Calculated properties

* low-density a-InGaZnO4 model with ρ = 4.75 g·cm⁻³, H atom (of a hydroxyl; nearest O at 0.975 and 2.32 Å; its O has Zn at 2.08 Å (which has 4 O), In at 2.20 Å (5 O), In at 2.21 Å (6 O)) at interstitial H (charge -1; as a hydroxyl; nearest metals In at 2.5 Å, Zn at 2.5 Å, In at 2.8 Å, Ga at 2.9 Å and In at 3.0 Å): HSE06 on r2SCAN geometries (remark: such values missed their lab check, which had only other elements; a learned potential made the glass; metals trap two of the electrons, and in HSE06 such forms are almost never as stable as charge +1) nuclear quadrupole coupling constant C_Q of ²H 0.271 MHz, asymmetry ηQ of the quadrupole coupling tensor 0.03